Mg2CuGa [P21/m] by r2SCAN → first-neighbor distance r(Cu–Ga) 2.49 Å, first-neighbor distance r(Mg–Cu) 2.70 Å
TaNb2Ru5B2 [P4/mbm] by r2SCAN → volume-normalised absorption cross-section of a small spherical particle in water over 400–700 nm 5.8 μm²/μm³, volume-normalised absorption cross-section of a small spherical particle in water over 700–1350 nm 1.8 μm²/μm³
CaSc2MgAu4 [R-3m] by r2SCAN → R(450 nm) 43 %, R(550 nm) 52 %, R(633 nm) 56 %, R(650 nm) 55 %
Sr6Bi2Ga12O27 [R3, rhombohedral] by r2SCAN → electron effective mass m_n* (density of states) 4.1 m₀, effective density of states in the conduction band at room temperature 2.1e+20 cm⁻³, energy separation between the two lowest conduction bands 0.18 eV, hole density-of-states effective mass 12 m₀, N_V (300 K) 1.1e+21 cm⁻³, E(VB) − E(VB−1) 0.36 eV
Ru2GeP [P2_1/c, monoclinic], 99Ru nuclear gamma resonance (NGR) spectrum by r2SCAN → mean isomer shift δ with respect to metallic ruthenium -0.50 mm/s
BaCaCuF7 [P21/c] by r2SCAN shifted to the HSE06 gap → photon energy hν at the 1 per micron onset of direct absorption 3.71 eV, computed E_onset − E_g 0.09 eV, photon energy hν at the 10 per micron onset of direct absorption 4.07 eV, 589 nm absorption coefficient due to k-conserving transitions 0.00 per μm, limiting efficiency of a 0.5-micrometre-thick solar cell based on the direct absorption spectrum 0.4 %
Rb2TlYF6 [P2_1/c, monoclinic] by r2SCAN → rubidium 4p occupation number per atom 6.0, occupied Rb 4p band centre relative to the VBM -8.37 eV, thallium 6s occupation number per atom 1.9, occupied Tl 6s band centre relative to the VBM -1.88 eV, thallium 6p occupation number per atom 0.4, occupied Tl 6p band centre relative to the VBM -2.82 eV
Ca3MoO6 [C2/m, monoclinic] by r2SCAN → bulk elastic modulus 128 GPa
Na2MnSe3 [C2/m, monoclinic] by r2SCAN → E_form -0.99 eV per atom
C9H6Br3N [P-1, triclinic] by r2SCAN+rVV10 → energy above hull (E_hull) 279 meV/atom, E_coh 4.84 eV per atom, theoretical density 2.53 g/cm3
anhydrite (CaSO4) [Cmcm] by r2SCAN → m_e*[100] 0.49 m₀, effective electron mass in the c direction 0.55 m₀, m_e* along b 0.57 m₀
LaMgInTe3 [Cmcm] by r2SCAN+rVV10 → energy above hull (E_hull) 130 meV/atom, E_coh 3.80 eV per atom, theoretical density 5.26 g/cm3, formation energy with SOC -1.091 eV per atom
YCuAg [C2/m, monoclinic] by r2SCAN → nearest-neighbour Cu–Cu distance 2.44 Å, first-neighbor distance r(Cu–Ag) 2.63 Å, first-neighbor distance r(Y–Cu) 2.89 Å
La4MgAg3 [Pmmm] by r2SCAN → imaginary part of the interband dielectric function at 0.5 eV 70, imaginary part of the interband dielectric function at 0.75 eV 37, imaginary part of the interband dielectric function at 1 eV 24, imaginary part of the interband dielectric function at 1.25 eV 23, imaginary part of the interband dielectric function at 1.5 eV 20, imaginary part of the interband dielectric function at 2 eV 13
PdAu8Zn2 [C2/m, monoclinic] by r2SCAN → N(E_F) including spin-orbit coupling 0.31 per eV per atom
ordered Hf0.5Ti0.5Ga [I4_1md, tetragonal] by r2SCAN → mean Bader atomic volume of hafnium 15.8 Å3, mean Bader atomic volume of titanium 12.4 Å3, mean Bader atomic volume of gallium 20.9 Å3
UOs3B2 [P6/mmm, hexagonal] by r2SCAN → Re ε_r at 633 nm wavelength 7.5, ε″(633 nm) 27
Ba2CeNbO6 [C2/m, monoclinic] by r2SCAN+U shifted to the HSE06 gap → computed E_onset − E_g 2.38 eV, photon energy hν at the 10 per micron onset of direct absorption 5.86 eV, 589 nm absorption coefficient due to k-conserving transitions 0.067 per μm, limiting efficiency of a 0.5-micrometre-thick solar cell based on the direct absorption spectrum 4.9 %
In2S5 [Cc] by r2SCAN+rVV10 → G 13.8 GPa, elastic modulus 36.1 GPa, transverse contraction ratio 0.30, theoretical density 3.92 g/cm3, modulus of hydrostatic compression 30.2 GPa, universal elastic anisotropy (A_U) 0.89
Fe [R-3m, rhombohedral] by r2SCAN → Fe 3d partial density of states at the Fermi level per eV per Fe atom 0.77
Sc2Ni3Rh [R-3m, rhombohedral] by r2SCAN → DOS at E_F 0.92 per eV per atom
SmYNCl3 [C2/m, monoclinic] by r2SCAN → electron effective mass 1.80 m₀
TiNbNi2 [P4/mmm] by r2SCAN → electric field gradient V_zz at Ti 1.51 ×10²¹ V/m², asymmetry parameter η of the Ti EFG tensor 0.00, magnitude of C_Q(Ti) 9.03 MHz, maximum titanium nuclear quadrupole resonance (NQR) frequency 1.94 MHz, electric field gradient V_zz at Nb -0.98 ×10²¹ V/m², asymmetry parameter η of the Nb EFG tensor 0.00
Zr5B6 [Cmmm] by r2SCAN → mean Bader effective charge Q_B of Zr 1.37 e, mean Bader effective charge Q_B of B -1.14 e